Task: estimate the collision theory for hard spheres 5 Å across result for the bimolecular gas-phase abstraction step SiH3 + RuCl2(CO)3 → SiH3Cl + RuCl(CO)3 (remark: not checked against measurements; no saddle was found, and the real rate may be far lower).
Answer: log10 of an upper bound on the rate constant in cm³ molecule⁻¹ s⁻¹ (100 °C, high-pressure limit) -9.4, log10 of an upper bound on the rate constant in cm³ molecule⁻¹ s⁻¹ (200 °C, high-pressure limit) -9.3, log10 of an upper bound on the rate constant in cm³ molecule⁻¹ s⁻¹ (300 °C, high-pressure limit) -9.3 and log10 of an upper bound on the rate constant in cm³ molecule⁻¹ s⁻¹ (400 °C, high-pressure limit) -9.2

Task: estimate the collision-limit rate theory on PBE0-D3(BJ)//ωB97X-D3(BJ) result for the gas-phase proton-transfer reaction NbCl5 + HCOOH → Nb(HCOO)Cl4 + HCl (remark: the same calculation in ωB97M-V missed its lab check on rates; no saddle was found, and the real rate may be far lower; a second search found a slower path, over a saddle).
Answer: log10 of an upper bound on the rate constant in cm³ molecule⁻¹ s⁻¹ (100 °C, high-pressure limit) -10.0, log10 of an upper bound on the rate constant in cm³ molecule⁻¹ s⁻¹ (200 °C, high-pressure limit) -10.0, log10 of an upper bound on the rate constant in cm³ molecule⁻¹ s⁻¹ (300 °C, high-pressure limit) -10.1 and log10 of an upper bound on the rate constant in cm³ molecule⁻¹ s⁻¹ (400 °C, high-pressure limit) -10.1